compound; case; method; remark; result
F-doped Zn2SnO4 (P4122), 6.25% F_O, 3.1×10²¹ cm⁻³; periodic array of neutral dopants, site beside 3 Zn and 1 Sn, at the undoped r2SCAN lattice, site symmetry 1, no spin-orbit coupling; HSE06 on r2SCAN geometries; "this method missed its lab check; another form is close in energy, and other methods may prefer it; the Fermi level is uncertain"; "Fermi level above the valence band edge 4.718 eV; rise of the absorption edge 1.492 eV"
monoclinic β-Ga2O3 (C2/m) with 1.67% of the Ga atoms replaced by Ce (6.3×10²⁰ cm⁻³); periodic array of neutral dopants, site beside 6 O, at the undoped r2SCAN lattice, no spin-orbit coupling; LAK on r2SCAN geometries; "the same calculation in HSE06 missed its lab check; dopant states pin the Fermi level, so the carrier count is an estimate"; "Fermi level above the valence band edge 3.669 eV; rise of the absorption edge 0.426 eV"
InN (P63mc) at a doping level of 2.0×10²¹ cm⁻³ (6.25% substitution of In by Sn); periodic array of neutral dopants, at the undoped r2SCAN lattice, no spin-orbit coupling; LAK on r2SCAN geometries; the same calculation in HSE06 missed its lab check; "Fermi level above the valence band edge 2.240 eV; rise of the absorption edge 2.151 eV; optical effective mass of the electrons 0.556 m_e; unscreened plasma energy 2.23 eV"
MgZnO2 (Pmc2₁) with 6.25% Mo substitution for Mg (1.3×10²¹ cm⁻³); ordered alloy, periodic array of neutral dopants, at the undoped r2SCAN lattice, site symmetry 1, no spin-orbit coupling; DFT (r2SCAN); "the same calculation in HSE06 missed its lab check; another form is close in energy, and other methods may prefer it"; "Fermi level above the valence band edge 3.696 eV; rise of the absorption edge 1.039 eV; optical effective mass of the electrons 0.565 m_e; unscreened plasma energy 1.80 eV"
F-43m InAs containing 2.8×10²⁰ cm⁻³ of Pb_In defects (1.56% of In sites); periodic array of neutral dopants, at the undoped r2SCAN+rVV10 lattice, no spin-orbit coupling; TASK on r2SCAN geometries; "the same calculation in HSE06 missed its lab check; dopant states pin the Fermi level, so the carrier count is an estimate"; "Fermi level above the valence band edge 1.097 eV; rise of the absorption edge 0.459 eV"
BP (F-43m) with Sn on 1.56% of the B sites (6.7×10²⁰ cm⁻³); periodic array of neutral dopants, at the undoped r2SCAN lattice, no spin-orbit coupling; HSE06 on r2SCAN geometries; this method missed its lab check; "Fermi level above the valence band edge 2.046 eV; optical effective mass of the electrons 0.370 m_e; unscreened plasma energy 1.58 eV"
wurtzite CdSe, space group P6₃mc (No. 186), doped with I at 2.78% of the Se sites (4.9×10^20 cm^-3); periodic array of neutral dopants, at the undoped r2SCAN+rVV10 lattice, no spin-orbit coupling; DFT (r2SCAN); the same calculation in HSE06 missed its lab check; "Fermi level above the valence band edge 2.214 eV; rise of the absorption edge 1.238 eV; optical effective mass of the electrons 0.334 m_e; unscreened plasma energy 1.42 eV"
β-Ga2O3 (space group C2/m) doped with 3.2×10²¹ cm⁻³ Ta (8.33% substitution on the Ga sublattice); periodic array of neutral dopants, site beside 6 O, at the undoped r2SCAN lattice, site symmetry m, no spin-orbit coupling; HSE06 on r2SCAN geometries; "this method missed its lab check; dopant states pin the Fermi level, so the carrier count is an estimate"; "Fermi level above the valence band edge 5.770 eV; rise of the absorption edge 1.637 eV; optical effective mass of the electrons 0.502 m_e; unscreened plasma energy 2.36 eV"
BN in the cubic F-43m structure with 6.25% of the B atoms replaced by Sn (5.3×10²¹ cm⁻³); periodic array of neutral dopants, at the undoped r2SCAN lattice, no spin-orbit coupling; LAK on r2SCAN geometries; "the same calculation in HSE06 missed its lab check; the Fermi level is uncertain"; Fermi level above the valence band edge 6.010 eV
SrTiO3 in the cubic Pm-3m structure with 2.08% of the O atoms replaced by F (1.0×10²¹ cm⁻³); periodic array of neutral dopants, at the undoped r2SCAN lattice, no spin-orbit coupling; DFT (r2SCAN); "the same calculation in HSE06 missed its lab check; forms that distort the whole host were lower"; "Fermi level above the valence band edge 2.566 eV; optical effective mass of the electrons 0.757 m_e; unscreened plasma energy 1.38 eV"
Zn-site-doped ZnO (P63mc, [V]/([V]+[Zn]) = 6.25%, N_V = 2.6×10²¹ cm⁻³); periodic array of neutral dopants, at the undoped r2SCAN lattice, no spin-orbit coupling; LAK on r2SCAN geometries; "the same calculation in HSE06 missed its lab check; the Fermi level is uncertain"; "Fermi level above the valence band edge 3.117 eV; rise of the absorption edge 1.869 eV"
ZnS in the cubic F-43m structure with 6.25% of the Zn atoms replaced by Al (1.6×10²¹ cm⁻³); periodic array of neutral dopants, at the undoped r2SCAN lattice, no spin-orbit coupling; TASK on r2SCAN geometries; "the same calculation in HSE06 missed its lab check; the Fermi level is uncertain; the sampled k-points may miss some valleys"; "Fermi level above the valence band edge 4.779 eV; rise of the absorption edge 1.098 eV"
wurtzite CdSe, space group P6₃mc (No. 186), doped with In at 2.78% of the Cd sites (4.9×10^20 cm^-3); periodic array of neutral dopants, at the undoped r2SCAN+rVV10 lattice, no spin-orbit coupling; DFT (r2SCAN); the same calculation in HSE06 missed its lab check; "Fermi level above the valence band edge 2.098 eV; rise of the absorption edge 1.122 eV; optical effective mass of the electrons 0.355 m_e; unscreened plasma energy 1.38 eV"
P6_3mc InN with a substitutional Si_In concentration of 4.5×10²⁰ cm⁻³ (1.39% of In sites); periodic array of neutral dopants, at the undoped r2SCAN lattice, no spin-orbit coupling; DFT (r2SCAN); the same calculation in HSE06 missed its lab check; "Fermi level above the valence band edge 1.312 eV; rise of the absorption edge 1.347 eV; optical effective mass of the electrons 0.336 m_e; unscreened plasma energy 1.35 eV"
AlSb (F-43m) with Te on 6.25% of the Sb sites (1.1×10²¹ cm⁻³); periodic array of neutral dopants, at the undoped r2SCAN+rVV10 lattice, no spin-orbit coupling; HSE06 on r2SCAN geometries; "this method missed its lab check; the sampled k-points may miss some valleys"; "Fermi level above the valence band edge 2.003 eV; optical effective mass of the electrons 0.389 m_e; unscreened plasma energy 1.95 eV"
P6_3mc ZnO with a substitutional P_Zn concentration of 5.9×10²⁰ cm⁻³ (1.39% of Zn sites); periodic array of neutral dopants, at the undoped r2SCAN lattice, site symmetry 3m, no spin-orbit coupling; DFT (r2SCAN); "the same calculation in HSE06 missed its lab check; the Fermi level is uncertain"; "Fermi level above the valence band edge 2.593 eV; rise of the absorption edge 1.538 eV"
F-43m BAs containing 5.7×10²⁰ cm⁻³ of Se_As defects (1.56% of As sites); periodic array of neutral dopants, at the undoped r2SCAN lattice, no spin-orbit coupling; TASK on r2SCAN geometries; the same calculation in HSE06 missed its lab check; "Fermi level above the valence band edge 1.733 eV; optical effective mass of the electrons 0.325 m_e; unscreened plasma energy 1.56 eV"